Formula  System  Functional  Remark  Threshold H ion energy for any lasting displacement damage [eV]  Threshold He ion energy for any lasting displacement damage [eV]  Threshold B ion energy for any lasting displacement damage [eV]  Threshold F ion energy for any lasting displacement damage [eV]  Threshold Ar ion energy for any lasting displacement damage [eV]  Threshold As ion energy for any lasting displacement damage [eV]
tungsten diselenide  struck W lattice atom, 2H, bonded to 6 Se, 150 atoms at 0 K, r2SCAN+rVV10 lattice, kick [-1 0.52 0.48 0.11], 36° off bond, 0.9 Å impact parameter with the W atom 3.2 Å ahead  r2SCAN molecular dynamics  not checked against measurements; from the kinematics of one head-on collision with a free atom  2260  589  234  145  83.7  59.7